Simulation summary

MgSe, thin film exposing the (11-20) face, t ≈ 8 Å, outermost Se atoms replaced with S by DFT-r2SCAN → electron affinity (EA) 2.86 eV
In3P2Sb in I-4m2, no. 119, (100) facet, 4.4-Å-thick slab by r²SCAN+D3(BJ) → electron affinity (EA) 3.64 eV
NbTiZrN3 in Imm2, no. 44, neutral Zr_Nb defect, 30-atom simulation cell by r²SCAN+rVV10 → D(E) averaged from about 0.4 eV below to about 0.4 eV above EF 0.373 states/eV per atom
MoAl5 in P6322, (10-10) surface, 8.5 Å film by DFT-PBEsol → D(E) averaged from about 0.2 eV below to about 0.2 eV above EF 0.510 states/eV per atom
Ni2MnGa in I4/mmm, (100) surface, 7.6 Å film by DFT-PBE → work function φ 4.42 eV
AcH2 in Fm-3m, no. 225, N_H defect, 1 of 32 replaced by r²SCAN+D3(BJ)-ATM → D(E) averaged from about 0.4 eV below to about 0.4 eV above EF 0.274 states/eV per atom
ordered PbI1.75Br0.25, two-dimensional crystal by DFT (LDA) (remark: doubtful: the cell and its end members may not have kept one structure) → mixing energy relative to isostructural PbI2 and PbBr2 sheets 0.722 meV atom⁻¹
WRe3S4Se4 in P-6m2, no. 187 by PBE+D3(BJ) → total magnetic moment per atom 0.02 μ_B/atom